DFT results

| compound | symmetry | theory | result |
|---|---|---|---|
| intermetallic Ag5Au4Zn | P-1 | DFT (r2SCAN) | Ag-4d N(E_F) per eV per Ag atom 0.043; Au-5d N(E_F) per eV per Au atom 0.079; Zn-3d N(E_F) per eV per Zn atom 0.005 |
| Sr3Rh3P (strontium rhodium phosphide) | C2/m | DFT (r2SCAN) | Sr-4d N(E_F) per eV per Sr atom 0.32; Rh-4d N(E_F) per eV per Rh atom 0.47; P-3p N(E_F) per eV per P atom 0.24 |
| UTeF | P-6m2 | DFT (r2SCAN) | U-6d N(E_F) per eV per U atom 0.014; U-5f N(E_F) per eV per U atom 0.13; Te-5s N(E_F) per eV per Te atom 0.00; Te-5p N(E_F) per eV per Te atom 0.008; F-2p N(E_F) per eV per F atom 0.001 |
| La2Ir4GaSb3 (lanthanum iridium gallium antimonide) | P-4m2 | DFT (r2SCAN) | La-5d N(E_F) per eV per La atom 0.71; La-4f N(E_F) per eV per La atom 0.096; Ir-5d N(E_F) per eV per Ir atom 0.50; Ga-4s N(E_F) per eV per Ga atom 0.052; Ga-4p N(E_F) per eV per Ga atom 0.52; Sb-5s N(E_F) per eV per Sb atom 0.022 |
| Sc3PdN | Pm-3m | DFT (r2SCAN) | Sc-3d N(E_F) per eV per Sc atom 0.89; Pd-4d N(E_F) per eV per Pd atom 0.26; N-2p N(E_F) per eV per N atom 0.032 |
| CaPtCu | Imma | DFT (r2SCAN) | Ca-3d N(E_F) per eV per Ca atom 0.18; Pt-5d N(E_F) per eV per Pt atom 0.12; Cu-3d N(E_F) per eV per Cu atom 0.066 |
| ZrFe | Cmcm | DFT (r2SCAN) | Zr-4d N(E_F) per eV per Zr atom 0.96; Fe-3d N(E_F) per eV per Fe atom 0.64 |
| La4YS4 (lanthanum yttrium sulfide) | I4/m | r2SCAN+rVV10 | La-5d N(E_F) per eV per La atom 0.90; La-4f N(E_F) per eV per La atom 0.17; Y-4d N(E_F) per eV per Y atom 1.18; S-3p N(E_F) per eV per S atom 0.069 |
| intermetallic VPt9Zn2 | P4/mmm | DFT (r2SCAN) | V-3d N(E_F) per eV per V atom 1.25; Pt-5d N(E_F) per eV per Pt atom 0.81; Zn-3d N(E_F) per eV per Zn atom 0.010 |
| ordered Hf0.75Zr0.125Ti0.125 | Amm2 | DFT (r2SCAN) | Hf-5d N(E_F) per eV per Hf atom 0.54; Zr-4d N(E_F) per eV per Zr atom 0.61; Ti-3d N(E_F) per eV per Ti atom 0.93 |
| intermetallic SrNiPtAl5 | Imm2 | DFT (r2SCAN) | Sr-4d N(E_F) per eV per Sr atom 0.26; Ni-3d N(E_F) per eV per Ni atom 0.28; Pt-5d N(E_F) per eV per Pt atom 0.16; Al-3p N(E_F) per eV per Al atom 0.25 |
| Rb4CaPu3O8 (rubidium calcium plutonium oxide) | R-3m | r2SCAN+U | Ca-3d N(E_F) per eV per Ca atom 0.006; Pu-6d N(E_F) per eV per Pu atom 0.034; Pu-5f N(E_F) per eV per Pu atom 1.28; O-2p N(E_F) per eV per O atom 0.045 |
| U2PtC2 (uranium platinum carbide) | I4/mmm | DFT (r2SCAN) | U-6d N(E_F) per eV per U atom 0.27; U-5f N(E_F) per eV per U atom 1.06; Pt-5d N(E_F) per eV per Pt atom 0.13; C-2p N(E_F) per eV per C atom 0.091 |
| Y3Ni7As4 (yttrium nickel arsenide) | C2/m | DFT (r2SCAN) | Y-4d N(E_F) per eV per Y atom 0.36; Ni-3d N(E_F) per eV per Ni atom 0.79; As-4s N(E_F) per eV per As atom 0.022; As-4p N(E_F) per eV per As atom 0.35 |
| intermetallic Ti2Co3Ga | P-3m1 | DFT (r2SCAN) | Ti-3d N(E_F) per eV per Ti atom 0.39; Co-3d N(E_F) per eV per Co atom 0.21; Ga-4s N(E_F) per eV per Ga atom 0.012; Ga-4p N(E_F) per eV per Ga atom 0.26 |
| intermetallic MgZr2Pd9 | P4/mmm | DFT (r2SCAN) | Zr-4d N(E_F) per eV per Zr atom 0.45; Pd-4d N(E_F) per eV per Pd atom 0.26 |
| intermetallic Zr2Co3Sn | P63/mmc | DFT (r2SCAN) | Zr-4d N(E_F) per eV per Zr atom 0.79; Co-3d N(E_F) per eV per Co atom 0.34; Sn-5s N(E_F) per eV per Sn atom 0.009; Sn-5p N(E_F) per eV per Sn atom 0.11 |
| Mg2Zn5 | Ibam | DFT (r2SCAN) | Zn-3d N(E_F) per eV per Zn atom 0.005 |
| La6P3OS2 | C2/m | r2SCAN+rVV10 | La-5d N(E_F) per eV per La atom 0.51; La-4f N(E_F) per eV per La atom 0.092; P-3p N(E_F) per eV per P atom 0.075; O-2p N(E_F) per eV per O atom 0.049; S-3p N(E_F) per eV per S atom 0.054 |
| intermetallic MgNiGa2 | Cmcm | DFT (r2SCAN) | Ni-3d N(E_F) per eV per Ni atom 0.40; Ga-4s N(E_F) per eV per Ga atom 0.049; Ga-4p N(E_F) per eV per Ga atom 0.34 |
| NdOs4B4 (neodymium osmium boride) | P42/n | DFT (r2SCAN) | Nd-5d N(E_F) per eV per Nd atom 0.31; Os-5d N(E_F) per eV per Os atom 1.23; B-2p N(E_F) per eV per B atom 0.19 |
| Y2TiNbGe2 | P-4m2 | DFT (r2SCAN) | Y-4d N(E_F) per eV per Y atom 0.49; Ti-3d N(E_F) per eV per Ti atom 0.83; Nb-4d N(E_F) per eV per Nb atom 0.77; Ge-4s N(E_F) per eV per Ge atom 0.004; Ge-4p N(E_F) per eV per Ge atom 0.10 |
| intermetallic Ti2CrCo | Fm-3m | DFT (r2SCAN) | Ti-3d N(E_F) per eV per Ti atom 0.93; Cr-3d N(E_F) per eV per Cr atom 1.01; Co-3d N(E_F) per eV per Co atom 0.55 |
| intermetallic Fe7Al12 | P-1 | DFT (r2SCAN) | Fe-3d N(E_F) per eV per Fe atom 0.73; Al-3p N(E_F) per eV per Al atom 0.12 |